Task: estimate the PBEsol ΔSCF on r²SCAN+rVV10 geometries result for a surface O atom (bonded to H and Hf, and to Hf of the adsorbate; donating an H bond to I; 0.1 Å above the adsorbate-free surface's top heavy atom) beside reacted HfI4 (split into HfI3 (on Hf and O) and I (on Hf)) on hydroxylated monoclinic HfO2 (-111) facet with 2.3 terminal OH and 2.3 μ-OH groups per nm² (adsorbed at an areal density of 0.76/nm²) (remark: its lab check passed, but had no case like this; other products may be lower).
Answer: O 1s XPS peak position on a binding-energy scale zeroed at the adsorbate-free surface's vacuum level and calibrated with one measured line 536.54 eV and ΔBE(O 1s) vs. the substrate peak 1.19 eV

Q: What does r²SCAN on HSE06 geometries give for interstitial N in monoclinic gallium oxide (charge 0, spin 1/2, about C1 symmetry, nucleus: Ga with 3 O at 1.82 to 1.84 Å and 1 N at 1.89 Å, 1.89 Å from the atom with the most spin)?
A: The CQ(⁶⁹Ga) is -21.1 MHz and the atomic spin population (Voronoi partitioning) is 0.005 electrons.

Q: What does DFT (PBEsol) give for wurtzite Al0.75Sc0.25N with La on 16.7% of the cation sites ((0001) film at -3% biaxial strain, one quasi-random Al28Sc12La8N48 cell) (remark: not checked against measurements)?
A: The lattice constant a is 3.266 angstrom and the c lattice parameter is 5.349 angstrom.

Task: estimate the rev-vdW-DF2 result for atomic Mo adsorbed on Si-terminated hexagonal MoSi2(10-11) (remark: this method missed its lab check).
Answer: formation energy against Mo(s) 1.06 eV

Task: estimate the r²SCAN+rVV10 result for SnCl4 adsorbed on Ru(0001), with a quarter layer of O in hcp hollows (2×2) (coverage 0.99 per nm², reacted: split into SnCl3 (on O and Ru) and Cl (on Ru), 1 Sn-Cl bond opened) (remark: not checked against measurements).
Answer: E_ads for reactive adsorption from the gas phase (negative if exothermic) -3.99 eV

Task: estimate the r²SCAN+rVV10 result for an MFM capacitor at V = 0 (film: Pca21 ZrO2 (111), both electrodes: Ti (0001)) (6 cation planes thick, hcp Ti strained to fit the film, single domain, polarization counted from cubic fluorite, at the interface that the polarization points away from) (remark: not checked against measurements; the electrode is strained by up to 7.4%; an electrode reconstructed; an interface reacted).
Answer: interfacial O–Ti contact density (O in the film, Ti in the electrode) 17.5 per nm², closest O(film)···Ti(electrode) contact 1.97 angstrom, ⟨d⟩ of O(film)–Ti(electrode) contacts 2.08 angstrom, interfacial Zr–Ti contact density (Zr in the film, Ti in the electrode) 39.4 per nm², closest Zr(film)···Ti(electrode) contact 3.00 angstrom and ⟨d⟩ of Zr(film)–Ti(electrode) contacts 3.40 angstrom

Q: What does HSE06-D3//r²SCAN+rVV10 give for NiCp2 adsorbed on α-cristobalite SiO2(101) with 4.9 single silanols per nm² (coverage 0.61 per nm², intact) (remark: the same calculation in r2SCAN+rVV10 missed its lab check)?
A: The E_slab+ads − E_slab − E_ads,free is -0.73 eV.

Q: What does PBE0-D3(BJ)//ωB97X-D3(BJ) give for the product complex for the gas-phase ligand-exchange reaction HfCl4 + Si2H6 → HfHCl3 + SiH3SiH2Cl (spin multiplicity 1) (remark: not checked against measurements)?
A: The H − H(separated reactants) at 298 K is 83.9 kJ/mol.

Q: What does HSE06 ΔSCF on r²SCAN geometries give for an O atom (neighbours Ga at 1.88 Å (which has 4 O), Ga at 2.03 Å (5 O), In at 2.12 Å (5 O); 2.09 Å from the defect) at an O vacancy (charge +2; the missing O was bonded to 1 In, 1 Ga and 2 Zn; nearest metals Ga at 1.9 Å, In at 2.1 Å, Zn at 2.5 Å, Zn at 2.5 Å and In at 3.7 Å) in amorphous InGaZnO4 (cooled at 3 K/ps) (remark: not checked against measurements; a learned potential made the glass; without the cell's charged background, about 0.2 eV higher per unit of positive charge)?
A: The O 1s core-level binding energy shift relative to the O average in the defect-free film is 0.38 eV.

Task: estimate the r²SCAN ΔSCF result for a Zn atom (with a share of the trapped electrons; neighbours O at 2.02, 2.09 and 2.22 Å; nearest metal Zn at 2.50 Å; 5.04 Å from the defect) at interstitial H (charge -1; as a hydroxyl; nearest metals Ga at 2.4 Å, Zn at 2.6 Å, Zn at 2.6 Å, In at 2.8 Å and Ga at 2.9 Å) in amorphous In-Ga-Zn oxide (In:Ga:Zn = 2:2:1) (remark: not checked against measurements; a learned potential made the glass; it may ionize in a larger cell; metals trap two of the electrons, and in HSE06 such forms are almost never as stable as charge +1; without the cell's charged background, about 0.2 eV higher per unit of positive charge).
Answer: Zn 2p core-level binding energy shift relative to the Zn average in the defect-free film -0.21 eV

Task: estimate the transition-state theory on RPBE//r²SCAN+rVV10 result for the etch step (*Si)SiHCl2 + HF(g) + H2O(g) → *SiH + H2O(g) + SiHCl2F(g) (HF breaking the last Si-Si back bond, with H2O as the proton's relay) on hydrogen-terminated silicon (111) with one Si-H bond per top-layer atom (1.15 nm² slab model) (remark: r2SCAN+rVV10 missed its lab check on barriers; a lower path may exist).
Answer: decadic logarithm of the barrier-crossing rate constant in s⁻¹ from the adsorbed state at 25 °C -27.5 and decadic logarithm of the barrier-crossing rate constant in s⁻¹ from the adsorbed state at 250 °C -11.2

Task: estimate the PBE0-D3(BJ)//ωB97X-D3(BJ) result for the gas-phase dissociative electron attachment e⁻ + Ta(OH) → Ta + OH⁻ (remark: not checked against measurements; includes a large, rough spin-orbit shift; an atom's spin-orbit lowering may be too small).
Answer: thermochemical threshold at 0 K 3.13 eV

Task: estimate the r²SCAN-D4/SMD//B3LYP-D4 result for the aqueous cleavage of the Si-O bond of Si(OH)3-OH by NH2O⁻ (3 further explicit waters, etchant at 1 mol/L, associative path) (remark: this method missed its lab check).
Answer: ΔG(separated reactants → reactant complex) at 25 °C -32.7 kJ/mol, ΔG of TS1 for Si-O bond formation at 25 °C with respect to the separate reactants 12.3 kJ/mol, ΔGIM relative to the sum of the isolated reactants (adduct intermediate, T = 25 °C) 7.6 kJ/mol, G_rel(TS2) at 25 °C (Si–O bond rupture, isolated reactants = 0) 40.1 kJ/mol and ΔG(separated reactants → product complex) at 25 °C -12.1 kJ/mol

Task: estimate the DD-r²SCAN result for a P substitutional on Si neighboring a C substitutional on Si in β-silicon nitride [P63/m] (lowest-energy configuration for each charge state) (remark: the supercell may bias an open shell's anisotropy; not checked against measurements).
Answer: minimum principal component of the elastic dipole tensor for q = 0 (positive = expansive) -19.8 eV, median of the three elastic dipole tensor eigenvalues for the defect with charge 0 (positive when the crystal tends to expand) -16.1 eV and highest principal component of the elastic dipole tensor, P_max (charge state 0, positive for expansion of the host) 0.7 eV

Task: estimate the rev-vdW-DF2 with spin-orbit coupling result for AbC AcB-stacked antiparallel bilayer HfS2 (+2% equibiaxial strain, bottom-up stacking notation, uppercase anions) (remark: not checked against measurements).
Answer: average electrostatic potential at the top-layer atoms relative to the bottom-layer atoms 19.7 mV

Q: What does ωB97M-V//PBE0-D3(BJ) give for the gas-phase reaction cyclo[CH(SiCl3)CHCHCHCH] → cyclo[C(SiCl2)CHCHCHCH] + HCl (remark: not checked against measurements)?
A: The heat of reaction, ΔH, at 298 K is 303.1 kJ/mol.

Q: What does rev-vdW-DF2 give for a parallel bilayer of GaSe-type AlS on H-MoTe2 in AbA CaaC stacking (anion positions in capital letters, lowest plane first, strained to remove the lattice mismatch) (remark: not checked against measurements; sensitive to the choice of valence shells)?
A: The energy relative to AbA BccB stacking is 9.79 meV per unit cell and the vdW gap d_vdW (atomic plane to atomic plane) is 3.385 angstrom.

Q: What does r2SCAN meta-GGA give for V_OH defect (one H inside an O vacancy) in a-In-Ga-Zn-O with In:Ga:Zn = 2:1:1 (q = -1, H–In = 1.79 Å, H–Zn = 1.88 Å, nearest O at 2.38 Å from H) (remark: a learned potential made the glass; this method's wavenumbers just missed their lab check)?
A: The highest-frequency H vibrational mode (harmonic) is 1586 cm^-1 and the q_Bader(H) is -0.43 e.

Task: estimate the r2SCAN meta-GGA result for a Sb substitutional on Ge in α-quartz germanium dioxide.
Answer: Q_Bader(Sb), q = +1 2.98 e and Q_Bader(Sb), q = -1 2.06 e

Task: estimate the DFT (PBEsol) result for wurtzite AlN with Mg on 16.7% of the cation sites and Ta on 8.33% of the cation sites ((0001) film at +3% biaxial strain, one quasi-random Al36Mg8Ta4N48 cell, single domain) (remark: not checked against measurements).
Answer: piezoelectric stress coefficient e33 2.91 C/m2, piezoelectric stress coefficient e31 -0.48 C/m2, piezoelectric stress coefficient e15 -0.11 C/m2 and clamped-film piezoelectric coefficient e31,f -2.38 C/m2

Q: What does LDA on r²SCAN+rVV10 geometries give for a free-standing (110) film of 6 cation layers cut from tetragonal (P42/nmc) ZrO2 (indexed on a 3.6 × 3.6 × 5.2 Å cell, with 1 HF taken up on each face per 26 Å² cell) (remark: not checked against measurements; it may have no barrier to the lower form; sensitive to the arrangement of H; only metastable)?
A: The absolute vacuum-level difference between the two surfaces is 0.01 eV.

Q: What does rev-vdW-DF2 give for the surface reaction CH3NH2_ads → CH2NH2_ads + H_ads on CoSi2(110), Co/Si termination?
A: The stretched C-H bond length in the TS geometry (bond breaking) is 1.54 angstrom, the ν_imag of the transition state (magnitude, slab frozen) is 840 cm^-1, the transition-state net Bader charge of the adsorbate is -0.36 e and the ZPE(TS) − ZPE(reactant state) is -0.15 eV.

Task: estimate the RPBE//r²SCAN+rVV10 result for the reaction MoCl5 → MoCl4* + Cl* on bare WC(0001), ending in W (slab cell with a surface area of 0.88 nm²) (remark: not checked against measurements).
Answer: reaction energy from the separated reactants to the adsorbed products, with the surface annealed -3.99 eV

Q: What does transition-state theory on ωB97M(2)//PBE0-D3(BJ) give for the gas-phase reaction Zn(NEtMe)2 + NH3 → Zn(NH2)(NEtMe) + HNEtMe (remark: not checked against measurements; the barrier from the reactants' complex may be much higher)?
A: The base-10 logarithm of the per-molecule reaction rate in s⁻¹ at 200 °C and p(co-reactant) = 100 Pa is 1.2, the base-10 logarithm of the per-molecule reaction rate in s⁻¹ at 300 °C and p(co-reactant) = 100 Pa is 1.4 and the base-10 logarithm of the per-molecule reaction rate in s⁻¹ at 400 °C and p(co-reactant) = 100 Pa is 1.5.